Simulation summary

compound  symmetry  system  method  result
LaRhAl6  P4/mmm  -  r2SCAN+rVV10  V/N 19.1 A^3/atom
BaCuScS3  Cmcm  temperature: 300  HSE06  largest eigenvalue of the κl tensor at 300 K (HSE06 + BTE) 4.08 W/m·K; directionally averaged lattice thermal conductivity κL of the isotopically pure crystal at 300 K from the HSE06 phonon BTE 2.90 W/m·K; HSE06-BTE ratio of four-phonon to total scattering for heat-conducting modes at T = 300 K 9.8 %; cutoff MFP giving half of the total lattice thermal conductivity at 300 K by the BTE with the HSE06 hybrid functional 15.0 nm; κL along a at 300 K (HSE06, BTE) 4.08 W/m·K; b-axis lattice thermal conductivity at 300 K (HSE06, phonon BTE) 2.14 W/m·K
Sc2(CN2)3(01-12)  R-3c  -  r2SCAN  E_surf 0.55 J/m2
La6N5  C2/m  (021) surface  r2SCAN  E_surf 0.81 J/m2